Computed values

C2 P2 Sc3 V1 (space group P-3m1, trigonal)
functional: r2SCAN
theoretical density: 3.949 g cm⁻³
mean distance to the closest neighbouring atom: 2.324 Å
lattice constant a: 3.298 Å
c-axis lattice parameter: 24.26 Å
⟨d_NN⟩ (Sc site, 3-fold coordination): 2.290 Å

Nb8 Ta1 (space group I4/mmm, tetragonal), on the lattice of V8Ta
functional: r2SCAN
electronic density of states near the Fermi level (within about 0.2 eV): 1.050 states/eV per atom

Cr1 Pt6 Tl1 (space group P4/mmm, tetragonal)
functional: LDA
remark: doubtful: it includes the strain energy of another functional's geometry
ΔE_f: -0.1 eV per atom

lanthanum hafnate (space group P21, monoclinic), on the lattice of La2Ti2O7
functional: r2SCAN
lowest zone-center optical phonon frequency (negative if imaginary): 37.18 1/cm
direction-averaged optical dielectric constant: 4.471
n_∞ (orientational average): 2.115

Ge1 Sc4 Te3 (space group Pm-3m, cubic), +2% biaxial strain in the (001) plane
functional: PBEsol
electronic density of states near the Fermi level (within about 0.2 eV): 0.464 states/eV per atom
strain energy E_s: 9.774 meV/atom
direction-averaged in-plane stress σ_ip (positive for tension): 3.415 GPa

As1 Ca2 Sb1 Zn1 (space group Cmc21, orthorhombic)
functional: N12-SX
calculated direct gap E_g,dir: 1.263 eV

Al3 Ni4 W1 (space group I4/mmm, tetragonal)
functional: PET-OMat-S (machine-learned potential)
lowest zone-center optical phonon frequency (negative if imaginary): 94.04 1/cm

Pb5GeO8 (space group P-1), +2% biaxial strain in the (001) plane
functional: HSE06
calculated direct gap E_g,dir: 3.304 eV